First-principles data

| Crystal | Symmetry | Functional | Result |
|---|---|---|---|
| RhPd2AgIn4 | R-3m | r2SCAN meta-GGA | DOS at the Fermi level 0.42 per eV per atom |
| Pt$_{2}$Ag$_{3}$LiO$_{6}$ | C2/m | r2SCAN meta-GGA | d$_{NN}$(Pt–O) 2.02 Å; d$_{NN}$(Li–O) 2.07 Å; d$_{NN}$(Ag–O) 2.09 Å |
| Ag2NpSe3 | P31m | r2SCAN+rVV10 shifted to the HSE06 gap | calculated E$_{onset}$ − E$_{g}$ 0.03 eV; photon energy at which the direct absorption coefficient reaches 10 μm⁻¹ 2.04 eV; α$_{direct}$ at λ = 589 nm 12 per μm; photovoltaic efficiency limit of a 0.5 μm film from direct optical transitions 28.3 % |
| Bi$_{2}$HfCa | R3m | r2SCAN+rVV10 | unscreened Drude plasma energy 2.79 eV; lowest bare plasma energy over all polarisations 2.69 eV; lowest plasmon energy 14.00 eV; solar energy absorption of an opaque layer 56 %; fraction of daylight transmitted by a 10-nm-thick film 38 %; hyperbolic bandwidth 0.00 eV |
| Cs$_{6}$OBr$_{3}$ | R$\bar{3}$c | r2SCAN+rVV10 | size of the O NMR quadrupolar coupling C$_{Q}$ 0.043 MHz; frequency of the uppermost O NQR line 0.013 MHz; EFG V$_{zz}$ (Br) -0.55 ×10²¹ V/m²; EFG asymmetry parameter η at the Br site 0.76; size of the Br NMR quadrupolar coupling C$_{Q}$ 4.12 MHz; frequency of the uppermost Br NQR line 2.25 MHz |
| Hf2Ti3Cu2 | R3m | r2SCAN meta-GGA | plasma energy ħω_p 2.00 eV; √⟨v_F²⟩ 2.03 ×10⁵ m/s; ρ$_{0}$ × λ 27.0 ×10⁻¹⁶ Ω m²; ω$_{p}$,min 1.99 eV; largest principal value of ω$_{p}$ 2.01 eV; electrical resistivity times electron mean free path (ρ·λ) for transport along the best axis 26.4 ×10⁻¹⁶ Ω m² |
| Al$_{4}$Sc$_{3}$Y | Pmma | r2SCAN meta-GGA | 450 nm reflectance 53 %; 550 nm reflectance 54 %; 633 nm reflectance 56 %; 650 nm reflectance 55 % |
| Au$_{2}$SrSb | Cmcm | r2SCAN meta-GGA | volume per atom 24 Å³/atom |
| MgHgCd2S4 | I-42m | r2SCAN+rVV10 | EFG V$_{zz}$ (Mg) -0.113 ×10²¹ V/m²; EFG asymmetry parameter η at the Mg site 0.00; size of the Mg NMR quadrupolar coupling C$_{Q}$ 0.543 MHz; frequency of the uppermost Mg NQR line 0.163 MHz; EFG V$_{zz}$ (Cd) -0.65 ×10²¹ V/m²; EFG asymmetry parameter η at the Cd site 0.00 |
| InNdPbCl$_{6}$ | P$\bar{3}$1c | r2SCAN+rVV10 | E$_{form}$ -1.8 eV atom⁻¹ |
| TiSc$_{5}$As$_{6}$ | C2/m | r2SCAN meta-GGA | E$_{form}$ -1.5 eV atom⁻¹ |
| ZnCa$_{2}$AsP | Cmc2$_{1}$ | r2SCAN meta-GGA | EFG V$_{zz}$ (Zn) 2.77 ×10²¹ V/m²; EFG asymmetry parameter η at the Zn site 0.63; size of the Zn NMR quadrupolar coupling C$_{Q}$ 8.17 MHz; frequency of the uppermost Zn NQR line 2.30 MHz; EFG V$_{zz}$ (As) -10.5 ×10²¹ V/m²; EFG asymmetry parameter η at the As site 0.35 |